Computed values

According to r2SCAN+SOC, valence-band holes in cubic ordered ZnSe0.25S0.75 (P-43m, no. 215) has a highest power factor normalised by the relaxation time at 300 K of 13 ×10¹⁰ W/(m K² s), a highest power factor normalised by the relaxation time at 600 K of 44 ×10¹⁰ W/(m K² s) and a highest power factor normalised by the relaxation time at 900 K of 80 ×10¹⁰ W/(m K² s). According to r2SCAN+SOC, electron transport in monoclinic CaO2 (C2/c, no. 15) has a highest power factor normalised by the relaxation time at 300 K of 17 ×10¹⁰ W/(m K² s), a highest power factor normalised by the relaxation time at 600 K of 38 ×10¹⁰ W/(m K² s) and a highest power factor normalised by the relaxation time at 900 K of 55 ×10¹⁰ W/(m K² s). At the HSE06+SOC level, valence-band holes in orthorhombic CsSnF3 (Pnma, no. 62) shows a highest power factor normalised by the relaxation time at 300 K of 10 ×10¹⁰ W/(m K² s), a highest power factor normalised by the relaxation time at 600 K of 21 ×10¹⁰ W/(m K² s) and a highest power factor normalised by the relaxation time at 900 K of 31 ×10¹⁰ W/(m K² s). According to r2SCAN+SOC, electron transport in monoclinic BaSe2 (C2/c, no. 15) (remark: The undoped crystal's own electrons and holes change the coefficient by 10 μV/K or more up to 10¹⁸ per cm³ at 900 K, and the second set's often at heavier doping and lower temperature too. Those values hang on the gap, and on giving electrons and holes the same relaxation time. r2SCAN usually makes a gap too narrow. HSE06 gives these bands a gap of 1.58 eV) has a highest power factor normalised by the relaxation time at 300 K of 86 ×10¹⁰ W/(m K² s), a highest power factor normalised by the relaxation time at 600 K of 140 ×10¹⁰ W/(m K² s) and a highest power factor normalised by the relaxation time at 900 K of 170 ×10¹⁰ W/(m K² s). At the r2SCAN+SOC level, valence-band holes in cubic BaB6 (Pm-3m, no. 221) (remark: The undoped crystal's own electrons and holes change the coefficient by 10 μV/K or more up to 10¹⁹ per cm³ at 300 K, up to 10²⁰ at 600 K and up to 10²⁰ at 900 K, and the second set's often at heavier doping and lower temperature too. Those values, of which some even have their sign reversed, hang on the gap, and on giving electrons and holes the same relaxation time. r2SCAN usually makes a gap too narrow. HSE06 gives these bands a gap of 0.40 eV) shows a highest power factor normalised by the relaxation time at 300 K of 14 ×10¹⁰ W/(m K² s), a highest power factor normalised by the relaxation time at 600 K of 42 ×10¹⁰ W/(m K² s) and a highest power factor normalised by the relaxation time at 900 K of 72 ×10¹⁰ W/(m K² s). At the r2SCAN+SOC level, electron transport in monoclinic As2SeS2 (P21/c, no. 14) shows a highest power factor normalised by the relaxation time at 300 K of 4.3 ×10¹⁰ W/(m K² s), a highest power factor normalised by the relaxation time at 600 K of 11 ×10¹⁰ W/(m K² s) and a highest power factor normalised by the relaxation time at 900 K of 17 ×10¹⁰ W/(m K² s). At the r2SCAN+SOC level, electron transport in tetragonal Mg2Zn3SeS4 (I-4m2, no. 119) shows a highest power factor normalised by the relaxation time at 300 K of 1.9 ×10¹⁰ W/(m K² s), a highest power factor normalised by the relaxation time at 600 K of 5.2 ×10¹⁰ W/(m K² s) and a highest power factor normalised by the relaxation time at 900 K of 9.1 ×10¹⁰ W/(m K² s). At the r2SCAN+SOC level, electron transport in tetragonal AgBO2 (I-42d, no. 122) shows a highest power factor normalised by the relaxation time at 300 K of 2.9 ×10¹⁰ W/(m K² s), a highest power factor normalised by the relaxation time at 600 K of 8.0 ×10¹⁰ W/(m K² s) and a highest power factor normalised by the relaxation time at 900 K of 15 ×10¹⁰ W/(m K² s). According to HSE06+SOC, valence-band holes in orthorhombic Mg2ZnO3 (Cmc21, no. 36) has a highest power factor normalised by the relaxation time at 300 K of 9.9 ×10¹⁰ W/(m K² s), a highest power factor normalised by the relaxation time at 600 K of 27 ×10¹⁰ W/(m K² s) and a highest power factor normalised by the relaxation time at 900 K of 34 ×10¹⁰ W/(m K² s). At the HSE06+SOC level, valence-band holes in monoclinic BiTaF8 (P21/m, no. 11) (remark: The holes are so heavy that they may hop rather than move in bands, which the calculation assumes) shows a highest power factor normalised by the relaxation time at 300 K of 9.1 ×10¹⁰ W/(m K² s), a highest power factor normalised by the relaxation time at 600 K of 18 ×10¹⁰ W/(m K² s) and a highest power factor normalised by the relaxation time at 900 K of 24 ×10¹⁰ W/(m K² s). According to HSE06+SOC, electrons in 3R-WSe2 (R3m) has a highest power factor normalised by the relaxation time at 300 K of 21 ×10¹⁰ W/(m K² s), a highest power factor normalised by the relaxation time at 600 K of 60 ×10¹⁰ W/(m K² s) and a highest power factor normalised by the relaxation time at 900 K of 99 ×10¹⁰ W/(m K² s). At the HSE06+SOC level, electron transport in triclinic C10H18O4Pb (P-1, no. 2) (remark: The electrons are so heavy that they may hop rather than move in bands, which the calculation assumes) shows a highest power factor normalised by the relaxation time at 300 K of 3.4 ×10¹⁰ W/(m K² s), a highest power factor normalised by the relaxation time at 600 K of 4.3 ×10¹⁰ W/(m K² s) and a highest power factor normalised by the relaxation time at 900 K of 4.6 ×10¹⁰ W/(m K² s). According to HSE06+SOC, electrons in Mg2Si2As3P (C2) has a highest power factor normalised by the relaxation time at 300 K of 5.4 ×10¹⁰ W/(m K² s), a highest power factor normalised by the relaxation time at 600 K of 19 ×10¹⁰ W/(m K² s) and a highest power factor normalised by the relaxation time at 900 K of 40 ×10¹⁰ W/(m K² s). According to r2SCAN+SOC, electron transport in orthorhombic KCuZrSe3 (Cmcm, no. 63) (remark: The undoped crystal's own electrons and holes change the coefficient by 10 μV/K or more up to 10¹⁹ per cm³ at 600 K and up to 10²⁰ at 900 K, and the second set's often at heavier doping and lower temperature too. Those values hang on the gap, and on giving electrons and holes the same relaxation time. r2SCAN usually makes a gap too narrow. HSE06 gives these bands a gap of 0.96 eV) has a highest power factor normalised by the relaxation time at 300 K of 24 ×10¹⁰ W/(m K² s), a highest power factor normalised by the relaxation time at 600 K of 41 ×10¹⁰ W/(m K² s) and a highest power factor normalised by the relaxation time at 900 K of 51 ×10¹⁰ W/(m K² s). According to r2SCAN+SOC, electrons in Cs3VO(CO3)(O2)2 (Cm) (remark: The electrons are so heavy that they may hop rather than move in bands, which the calculation assumes) has a highest power factor normalised by the relaxation time at 300 K of 3.4 ×10¹⁰ W/(m K² s), a highest power factor normalised by the relaxation time at 600 K of 2.6 ×10¹⁰ W/(m K² s) and a highest power factor normalised by the relaxation time at 900 K of 2.0 ×10¹⁰ W/(m K² s). At the HSE06+SOC level, valence-band holes in monoclinic CaAl2O4 (P21/m, no. 11) shows a highest power factor normalised by the relaxation time at 300 K of 8.8 ×10¹⁰ W/(m K² s), a highest power factor normalised by the relaxation time at 600 K of 17 ×10¹⁰ W/(m K² s) and a highest power factor normalised by the relaxation time at 900 K of 31 ×10¹⁰ W/(m K² s).